| crystal | system | theory | remark | result |
|---|---|---|---|---|
| a-InGaO (In:Ga = 3:1) | In atom (bonded to 5 O at 2.04 to 2.44 Å), quenched sample no. 8, free of defects | LAK on r2SCAN geometries | such values missed their lab check, which had only other elements; a learned potential made the glass | ¹¹⁵In quadrupolar coupling constant C_Q 221 MHz |
| hydroxylated monoclinic HfO2(-111), with 2.3 terminal OH and 2.3 bridging OH per nm² | band of the bend of SiH bonded to Hf and two O (mixed with the antisymmetric Hf-O stretch of O bonded to three Hf and Si; wag of H bonded to Hf and Si; one mode per cell) at the reacting site after the step O-H* + SiH3(NSi2H6) → O-SiH3* + disilazane, 1.3 nm² cell | PBEsol | such values missed their lab check in r2SCAN+rVV10; the product may have lower forms; less sure, as it couples to atoms that were held | harm. freq. 649 cm⁻¹ |